Computed values

LAK on r2SCAN geometries run on low-density a-InGaZnO4 (ρ = 5.53 g/cm³), In atom (neighbours O at 2.09, 2.15, 2.16 and 2.16 Å; nearest metal Zn at 2.91 Å; 1.85 Å from the defect) with the most spin in its sphere at an O vacancy (charge +1; the missing O was bonded to 3 In and 1 Zn; nearest metals In at 1.9 Å, Zn at 2.2 Å, In at 2.5 Å, In at 2.8 Å and In at 2.9 Å) (remark: not checked against measurements; a learned potential made the glass; the isotropic part lacks core polarization; this form is never the stable one in HSE06) finished: isotropic part of the ¹¹⁵In hyperfine tensor = 2369 MHz, smallest-magnitude eigenvalue of the In-115 hyperfine matrix = 2293 MHz, intermediate-magnitude principal value of the ¹¹⁵In hyperfine tensor = 2297 MHz, strongest principal hyperfine coupling to the indium-115 nucleus = 2516 MHz